Computed values

Si(111) surface with each outermost Si atom capped by one H atom, B atom (bonded to 4 H, and to Si of the surface) of intact adsorbed BH3, adsorption density 0.87 nm⁻² / HSE06 ΔSCF on r2SCAN+rVV10 geometries (remark: not checked against measurements) / B 1s BE shift from B with 3 bonded H neighbors in BH3 vapor -4.94 eV
fluorinated monoclinic HfO2(001), with 7.6 bridging F per nm², B atom (bonded to 3 F, and to O of the surface) of intact adsorbed BF3, coverage 0.95 per nm² / HSE06 ΔSCF on r2SCAN+rVV10 geometries (remark: not checked against measurements; one of several forms of this termination; the surface is metastable, as it has a lower form) / B 1s BE shift from B with 3 bonded F neighbors in BF3 vapor -2.71 eV
h-BN (space group P63/mmc), Be on B's site next to a vacancy of N, at the measured lattice, charge 0, atom: B with 2 N at 1.43 to 1.45 Å, 1.4 Å from the defect / HSE06 ΔSCF on r2SCAN geometries (remark: such values missed their lab check, which had only other elements) / B 1s binding energy shift with respect to the pristine bulk 0.46 eV
uncovered (111) face of copper, B atom (in BCl2; bonded to 2 Cl, and to 3 Cu of the surface) of the adsorbed product of the step BCl3 → BCl2* + Cl*, adsorption density 1.14 nm⁻² / r2SCAN ΔSCF on r2SCAN+rVV10 geometries (remark: not checked against measurements; the product may have lower forms) / shift in B 1s core ionisation energy (binding energy plus adsorbate-free surface work function) relative to boron attached to 3 Cl in BCl3 gas -4.89 eV / boron 1s chemical shift (initial-state part, relative to boron bonded to 3 Cl in BCl3 vapour, after adding the work function of the surface without adsorbates) -0.89 eV / final-state (FS) term of the B 1s CLS (ref. B bound to 3 Cl in BCl3 gas, adsorbate-free surface WF added) -4.00 eV
4H-silicon carbide, Sc-for-Si substitution complexed with a B-for-C substitution, 4H polytype, charge 0, on the C site with 4 Si at 1.88 to 1.90 Å and the Si site with 4 C at 1.88 to 1.89 Å, atom: B with 3 Si at 1.91 to 1.96 Å and 1 Sc at 2.22 Å, part of the defect / PBEsol ΔSCF on r2SCAN geometries (remark: such values missed their lab check, which had only other elements; less sure, as charge may have moved towards the hole) / B 1s XPS chemical shift vs. B on the Si site (q = -1) -1.38 eV
uncovered (111) face of platinum, B atom (in BCl2; bonded to 2 Cl, and to 2 Pt of the surface) of the adsorbed product of the step BCl3 → BCl2* + Cl*, adsorption density 0.94 nm⁻² / r2SCAN ΔSCF on r2SCAN+rVV10 geometries (remark: not checked against measurements; the program warned about the relaxation's electronic state; the product may have lower forms) / shift in B 1s core ionisation energy (binding energy plus adsorbate-free surface work function) relative to boron attached to 3 Cl in BCl3 gas -4.02 eV / boron 1s chemical shift (initial-state part, relative to boron bonded to 3 Cl in BCl3 vapour, after adding the work function of the surface without adsorbates) -0.68 eV / final-state (FS) term of the B 1s CLS (ref. B bound to 3 Cl in BCl3 gas, adsorbate-free surface WF added) -3.34 eV
gaseous trimethylborane (BMe3), B atom (bonded to 3 C), isolated molecule / all-electron r2SCAN ΔSCF on r2SCAN+rVV10 geometries / B 1s BE shift from B with 3 bonded Cl neighbors in BCl3 vapor -4.06 eV
AlN(10-10), with one F on each top Al and one H on each top N, B atom (in BCl2; bonded to 2 Cl, and to F of the surface) of reacted BCl3 (split into BCl2F (with F from the slab, with no bond to the surface) and Cl (on Al)), coverage 1.08 per nm² / PBEsol ΔSCF on r2SCAN+rVV10 geometries (remark: not checked against measurements; other products may be lower) / B 1s BE shift from B with 3 bonded Cl neighbors in BCl3 vapor 0.15 eV
cubic BAs (space group F-43m), Si on As's site next to interstitial H, charge 0, atom: B with 1 Si at 2.00 Å and 3 As at 2.06 to 2.08 Å, 2.0 Å from the defect / PBEsol ΔSCF on r2SCAN geometries (remark: such values missed their lab check, which had only other elements; one k-point can split like atoms by about 0.3 eV) / B 1s binding energy shift with respect to the pristine bulk -0.51 eV
pristine TiN(100), B atom (in BH2; bonded to 2 H, and to N and Ti of the surface) of the adsorbed product of the step BH3 → BH2* + H*, adsorption density 0.86 nm⁻² / RPBE ΔSCF on r2SCAN+rVV10 geometries (remark: not checked against measurements; the product may have lower forms) / shift in B 1s core ionisation energy (binding energy plus adsorbate-free surface work function) relative to boron attached to 3 H in BH3 gas -6.37 eV
bare Cu2O(111), B atom (in B2H6; bonded to 4 H, and to Cu of the surface) of reacted B2H6 (rearranged), coverage 0.81 per nm² / PBEsol ΔSCF on r2SCAN+rVV10 geometries (remark: not checked against measurements; another termination may be more stable; the surface is metastable, as it has a lower form; includes a rearrangement of the slab; other products may be lower) / B 1s binding energy shift relative to B bonded to 4 H and B in gas-phase B2H6 -3.10 eV
gallium nitride, interstitial Li atom complexed with a B-for-Ga substitution, charge +1, atom: B with 4 N at 1.58 to 1.78 Å and 1 Li at 2.11 Å, part of the defect / r2SCAN ΔSCF (remark: such values missed their lab check, which had only other elements) / B 1s XPS chemical shift vs. B on the Ga site (q = 0) 0.58 eV / initial-state B 1s binding-energy shift with respect to the B_Ga defect with charge 0 0.63 eV / core-hole screening contribution to the B 1s binding-energy shift with respect to substitutional B_Ga with charge 0 -0.05 eV